Calculated properties

compound & symmetry & case & theory & remark & result \\
\hline
ZrWGeSi3 & Amm2 & on the lattice of TaWGeSi3 & DFT (LDA) & - & calculated band gap 0.00 eV \\
Be$_{3}$Al & P$\bar{6}$m2, no. 187 & - & DFT-r2SCAN & doubtful: it relaxed to a cell whose proportions differ from the given one's by over 8% & density of states within about 0.2 eV of the Fermi level 0.429 states/eV per atom; mean Fermi velocity 7.019 10⁵ m/s \\
La$_{6}$Ni$_{6}$As$_{17}$ & I$\bar{4}$3m, no. 217 & - & DFT-PBE & - & largest spin moment on one atom 0.000 μB \\
Al$_{3}$NPAs & P3m1, no. 156 & - & DFT-PBEsol & - & formation energy -0.50 eV per atom \\